* splitting of an adsorbed O2 molecule into 2 O adatoms on O-precovered Ru(0001), initial O coverage 11.8 nm⁻², slab cell with a surface area of 1.02 nm²: harmonic transition-state theory on rev-vdW-DF2 (remark: this method missed its lab check on clean surfaces' barriers; any barrier to entering the layer is left out) log10 of the reactive sticking coefficient at 300 °C, neglecting site blocking by the layer 0.0
* the reaction Mo(CH2CHCH2)Cp(CO)2* → Mo(CH2CHCH2)Cp(CO)* + CO* on Mo(110) precovered with 1.7 CH2CHCH2 per nm², 1.75 nm² cell: harmonic transition-state theory on rev-vdW-DF2 (remark: this method missed its lab check on clean surfaces' barriers; may be too fast, as any rise to the separated fragments isn't counted) log10 of the reactive sticking coefficient at 300 °C, neglecting site blocking by the layer 0.0